Simulation summary

Within LDA, cubic AlFeReRu [F-43m, no. 216] (constrained to the MnRuFeAl lattice) is found to have an electronic density of states near the Fermi level (within about 0.2 eV) of 1.023 states/eV per atom, a ⟨vF⟩ of 2.245 10⁵ m/s, a spin polarisation near the Fermi level of 60.21 % and a maximum atom-resolved spin moment of 1.007 μB. cubic HfIr6Ta [Fm-3m, no. 225] was studied in PBEsol, where its electronic density of states near the Fermi level (within about 0.2 eV) equals 0.523 states/eV per atom. tetragonal FeGe3Ir4La2 [P-4m2, no. 115] was studied in optB88-vdW (remark: not the ground state), where its electronic density of states near the Fermi level (within about 0.2 eV) equals 0.595 states/eV per atom, its spin polarisation near the Fermi level equals -17.72 % and its maximum atom-resolved spin moment equals 2.494 μB. Within PBEsol, tetragonal Cu2Sc2Sn [P4/mbm, no. 127] (remark: doubtful) is found to have an electronic density of states near the Fermi level (within about 0.2 eV) of 0.478 states/eV per atom.